Simulation summary

P + Cr system (two neutral atoms in free space), lowest-energy state found, μ > 0 for Cr(δ+) polarity / scalar-relativistic r²SCAN / dipole moment function μ(R) at R = 1.1 Å 2.11 D / dipole moment function μ(R) at R = 1.2 Å -0.51 D / dipole moment function μ(R) at R = 1.3 Å 0.51 D / dipole moment function μ(R) at R = 1.4 Å 1.25 D / dipole moment function μ(R) at R = 1.5 Å 1.91 D / dipole moment function μ(R) at R = 1.6 Å 2.44 D
gaseous ZnH(NMe2) / PBE0-D3(BJ) / molecular dipole 0.22 D / ε$_{HOMO}$ -5.73 eV / calculated ΔE$_{HOMO}$-LUMO 5.27 eV / zero-point vibrational energy 230.2 kJ/mol / S°_298 323 J/(mol K) / ω of the strongest IR band (harmonic) 2953 cm^-1
gaseous Zn(NCO), name: (isocyanato)zinc / ωB97M-V without VV10//ωB97X-D3(BJ) / μ$_{tot}$ 4.05 D
P + Ge system (two neutral atoms in free space), lowest-energy state found, μ > 0 for Ge(δ+) polarity / scalar-relativistic r²SCAN / dipole moment function μ(R) at R = 1.1 Å 0.02 D / dipole moment function μ(R) at R = 1.2 Å 0.13 D / dipole moment function μ(R) at R = 1.3 Å 0.31 D / dipole moment function μ(R) at R = 1.4 Å 0.51 D / dipole moment function μ(R) at R = 1.5 Å 0.69 D / dipole moment function μ(R) at R = 1.6 Å 0.85 D
He + Si system (two neutral atoms in free space), lowest-energy state found, μ > 0 for Si(δ+) polarity / scalar-relativistic r²SCAN / dipole moment function μ(R) at R = 0.05 Å -0.38 D / dipole moment function μ(R) at R = 0.07 Å -0.69 D / dipole moment function μ(R) at R = 0.1 Å -1.11 D / dipole moment function μ(R) at R = 0.125 Å -1.34 D / dipole moment function μ(R) at R = 0.15 Å -1.47 D / dipole moment function μ(R) at R = 0.2 Å -1.50 D
gaseous CoCl2(PH3) / PBE0-D3(BJ) / molecular dipole 5.27 D / ε$_{HOMO}$ -7.75 eV / calculated ΔE$_{HOMO}$-LUMO 4.71 eV / zero-point vibrational energy 76.1 kJ/mol / S°_298 387 J/(mol K) / ω of the strongest IR band (harmonic) 456 cm^-1
an isolated pair of neutral C and Sr atoms, lowest electronic state found, positive if the Sr end is positive / scalar-relativistic r²SCAN / dipole moment function μ(R) at R = 1.5 Å 6.72 D / dipole moment function μ(R) at R = 1.6 Å 7.17 D / dipole moment function μ(R) at R = 1.8 Å 6.17 D / dipole moment function μ(R) at R = 2 Å 2.32 D
gaseous TaF3 / PBE0-D3(BJ) / molecular dipole 0.00 D / ε$_{HOMO}$ -5.94 eV / calculated ΔE$_{HOMO}$-LUMO 3.76 eV / zero-point vibrational energy 16.0 kJ/mol / S°_298 306 J/(mol K) / ω of the strongest IR band (harmonic) 729 cm^-1
gaseous [BeBr2]2 / PBE0-D3(BJ) / molecular dipole 0.00 D / ε$_{HOMO}$ -8.31 eV / calculated ΔE$_{HOMO}$-LUMO 7.41 eV / zero-point vibrational energy 22.9 kJ/mol / S°_298 405 J/(mol K) / ω of the strongest IR band (harmonic) 767 cm^-1
Co + Cd system (two neutral atoms in free space), lowest-energy state found, μ > 0 for Cd(δ+) polarity / scalar-relativistic r²SCAN / dipole moment function μ(R) at R = 0.3 Å 1.37 D / dipole moment function μ(R) at R = 0.35 Å 1.50 D / dipole moment function μ(R) at R = 0.4 Å 1.92 D / dipole moment function μ(R) at R = 0.45 Å 1.09 D / dipole moment function μ(R) at R = 0.5 Å 0.70 D / dipole moment function μ(R) at R = 0.6 Å 1.44 D
Pd + Lu system (two neutral atoms in free space), lowest-energy state found, μ > 0 for Lu(δ+) polarity / scalar-relativistic r²SCAN / dipole moment function μ(R) at R = 0.8 Å 4.08 D / dipole moment function μ(R) at R = 0.9 Å 3.99 D / dipole moment function μ(R) at R = 1 Å 3.83 D / dipole moment function μ(R) at R = 1.1 Å 3.72 D / dipole moment function μ(R) at R = 1.2 Å 3.46 D / dipole moment function μ(R) at R = 1.3 Å 3.09 D
gaseous MoO2((CH3)3CNH)Cl / ωB97X-D3(BJ) / μ$_{tot}$ 4.94 D
gaseous ZrCpBr3, name: tribromo(cyclopentadienyl)zirconium / ωB97M-V without VV10//ωB97X-D3(BJ) / μ$_{tot}$ 4.33 D
Li + Zn system (two neutral atoms in free space), lowest-energy state found, μ > 0 for Zn(δ+) polarity / scalar-relativistic r²SCAN / dipole moment function μ(R) at R = 2.2 Å -0.68 D / dipole moment function μ(R) at R = 2.4 Å -0.89 D / dipole moment function μ(R) at R = 2.6 Å -1.00 D
gaseous InH2(SMe), name: dihydrido(methanethiolato)indium / ωB97M-V without VV10//ωB97X-D3(BJ) / μ$_{tot}$ 1.47 D
gaseous GaH3(PH3) / PBE0-D3(BJ) / molecular dipole 3.78 D / ε$_{HOMO}$ -7.89 eV / calculated ΔE$_{HOMO}$-LUMO 7.23 eV / zero-point vibrational energy 122.4 kJ/mol / S°_298 307 J/(mol K) / ω of the strongest IR band (harmonic) 1941 cm^-1